K6CoSe4 (P63mc), (11-20) surface, ending in K over KSe, from the bulk band edges
functional: r²SCAN+rVV10
ionization potential: 2.56 eV